DFT-r2SCAN predicts that Pt5BaSi12 (C2/m) has a worst-axis ρ0λ of 193 ×10⁻¹⁶ Ω m². DFT-r2SCAN gives CoLaGe2 (Cmmm) a worst-axis ρ0λ of 90.7 ×10⁻¹⁶ Ω m². r²SCAN+rVV10 predicts that Ti3US8 (C2/m) has a worst-axis ρ0λ of 188 ×10⁻¹⁶ Ω m² and a spin polarization P of the electric current of 96 %. DFT-r2SCAN predicts that Zn3Ag2Sr2 (C2/m) has a worst-axis ρ0λ of 33.0 ×10⁻¹⁶ Ω m². DFT-r2SCAN predicts that Hf2Ni9As (P4/mmm) has a worst-axis ρ0λ of 112 ×10⁻¹⁶ Ω m². DFT-r2SCAN predicts that ZnMgBa2 (P4/mmm) has a worst-axis ρ0λ of 18.4 ×10⁻¹⁶ Ω m². DFT-r2SCAN predicts that Ni2PrGe2 (I4/mmm) has a worst-axis ρ0λ of 12.7 ×10⁻¹⁶ Ω m². DFT-r2SCAN gives ScIrGa (Pnma) a worst-axis ρ0λ of 33.5 ×10⁻¹⁶ Ω m². DFT-r2SCAN predicts that Sc6P2Te3Se (C2/m) has a worst-axis ρ0λ of 63.3 ×10⁻¹⁶ Ω m². DFT-r2SCAN predicts that InIr3Ba3 (Cmcm) has a worst-axis ρ0λ of 60.3 ×10⁻¹⁶ Ω m². DFT-r2SCAN gives Zn2BaGe2 (I4/mmm) a worst-axis ρ0λ of 24.0 ×10⁻¹⁶ Ω m². DFT-r2SCAN gives Zr2CuAu (P4mm) a worst-axis ρ0λ of 15.9 ×10⁻¹⁶ Ω m². DFT-r2SCAN gives Ni9CoGe2 (P4/mmm) a worst-axis ρ0λ of 27.8 ×10⁻¹⁶ Ω m² and a spin polarization P of the electric current of 40 %. DFT-r2SCAN gives Ag4CaGe2 (Cmmm) a worst-axis ρ0λ of 16.8 ×10⁻¹⁶ Ω m². DFT-r2SCAN gives Nb3CuC (Cmcm) a worst-axis ρ0λ of 27.0 ×10⁻¹⁶ Ω m². DFT-r2SCAN gives In2Ag5Mg2 (Amm2) a worst-axis ρ0λ of 22.8 ×10⁻¹⁶ Ω m². DFT-r2SCAN gives SnZnAg2 (P4/mmm) a worst-axis ρ0λ of 10.0 ×10⁻¹⁶ Ω m². DFT-r2SCAN predicts that Fe5Rh6Ge (P2/m) has a worst-axis ρ0λ of 25.8 ×10⁻¹⁶ Ω m² and a spin polarization P of the electric current of 68 %. DFT-r2SCAN gives PdNi6V2 (C2/m) a worst-axis ρ0λ of 18.7 ×10⁻¹⁶ Ω m². DFT-r2SCAN gives Sn3CuY (Pbcm) a worst-axis ρ0λ of 28.5 ×10⁻¹⁶ Ω m². DFT-r2SCAN predicts that CrPdAl2 (P4/mmm) has a worst-axis ρ0λ of 21.4 ×10⁻¹⁶ Ω m². DFT-r2SCAN predicts that Ni4Ca2AsP3 (P-4m2) has a worst-axis ρ0λ of 19.7 ×10⁻¹⁶ Ω m². DFT-r2SCAN predicts that ZnMg2Ca3 (P4/mmm) has a worst-axis ρ0λ of 13.2 ×10⁻¹⁶ Ω m². DFT-r2SCAN predicts that Mg8Pt2Au (Immm) has a worst-axis ρ0λ of 18.1 ×10⁻¹⁶ Ω m².